DFT results

r2SCAN+rVV10 predicts that AgZnF4 in P21/c has a density ρ of 5.80 g/cm³, an energy above the convex hull of competing phases of 19 meV/atom and an atomisation energy per atom of 3.36 eV atom⁻¹.
HSE06 gives Li2La3O(BO3)3 in Cm a computed E_g of 5.89 eV.
r2SCAN+rVV10 gives hexagonal ZrRuAs a bulk modulus B of 207 GPa.
HSE06 gives SiO(SO4) in C2/c a computed lowest direct bandgap of 7.56 eV, a density ρ of 3.28 g/cm³ and an energy above the convex hull of competing phases of 85 meV/atom.
r2SCAN gives U5P2S3 in R-3m a formation energy from the elements of -1.61 eV atom⁻¹.
r2SCAN gives Bi2Cu8S9 in R-3m a formation energy from the elements of -0.28 eV atom⁻¹.
r2SCAN+U gives MnAl2O5 in C2/m a density ρ of 4.05 g/cm³ and an energy above the convex hull of competing phases of 107 meV/atom.
HSE06 predicts that LuAlO3 in R3c has a net magnetization of 0.00 Bohr magnetons per atom.